* magnesium scandium selenide spinel: r²SCAN mass density 4.10 g/cm^3, formation energy ΔEcp relative to the most competing phases -6 meV atom⁻¹, cohesive energy 4.67 eV/atom
* ScNbOSe3 in Pnma: r2SCAN+rVV10 mass density 4.81 g/cm^3, formation energy ΔEcp relative to the most competing phases 161 meV atom⁻¹, cohesive energy 5.38 eV/atom, N(EF) 0.14 per eV per atom
* SrAgTiNbO6 in R3: r²SCAN mass density 5.89 g/cm^3, cohesive energy 6.04 eV/atom
* MgIrAs2Se6 in P2_1/m: r2SCAN+rVV10 mass density 6.33 g/cm^3, formation energy ΔEcp relative to the most competing phases 74 meV atom⁻¹, cohesive energy 3.62 eV/atom, N(EF) 0.09 per eV per atom
* BiCu4O3 in Cc: r2SCAN+rVV10 mass density 7.99 g/cm^3, formation energy ΔEcp relative to the most competing phases 68 meV atom⁻¹, cohesive energy 4.12 eV/atom, N(EF) 0.04 per eV per atom
* YCuNiS4 in P-1: r2SCAN+rVV10 mass density 4.21 g/cm^3, formation energy ΔEcp relative to the most competing phases 105 meV atom⁻¹, cohesive energy 4.70 eV/atom, N(EF) 0.19 per eV per atom
* Ti4C in P2_1/m: r²SCAN mass density 4.51 g/cm^3, formation energy ΔEcp relative to the most competing phases 80 meV atom⁻¹, cohesive energy 5.64 eV/atom, N(EF) 0.83 per eV per atom
* YGaO2 in Pmmn: r²SCAN mass density 4.46 g/cm^3, formation energy ΔEcp relative to the most competing phases 170 meV atom⁻¹, cohesive energy 5.87 eV/atom, N(EF) 0.09 per eV per atom
* Mn7SiO16 in Immm: r2SCAN+U mass density 5.11 g/cm^3, formation energy ΔEcp relative to the most competing phases 24 meV atom⁻¹
* WReFeB6 in Pnma: r²SCAN mass density 10.26 g/cm^3, formation energy ΔEcp relative to the most competing phases 61 meV atom⁻¹, cohesive energy 6.66 eV/atom, N(EF) 0.33 per eV per atom
* Sc9Ti16N30 in C2/m: r²SCAN mass density 4.40 g/cm^3, formation energy ΔEcp relative to the most competing phases 64 meV atom⁻¹, cohesive energy 6.44 eV/atom, N(EF) 0.08 per eV per atom
* PtWSe3 in P312: r2SCAN+rVV10 mass density 9.91 g/cm^3, formation energy ΔEcp relative to the most competing phases 40 meV atom⁻¹, cohesive energy 5.01 eV/atom, N(EF) 0.22 per eV per atom
* MnFeSn in Pnma: r²SCAN mass density 7.90 g/cm^3, cohesive energy 3.66 eV/atom, N(EF) 0.393 per eV per atom
* Ni4Bi2S in P21: r2SCAN+rVV10 mass density 10.01 g/cm^3, cohesive energy 4.01 eV/atom, N(EF) 0.561 per eV per atom
* La2NiInO6 in P2_1/c: r2SCAN+U mass density 7.07 g/cm^3, formation energy ΔEcp relative to the most competing phases 57 meV atom⁻¹
* MoC2 in P321: r²SCAN mass density 7.48 g/cm^3, formation energy ΔEcp relative to the most competing phases 222 meV atom⁻¹, cohesive energy 6.84 eV/atom, N(EF) 0.23 per eV per atom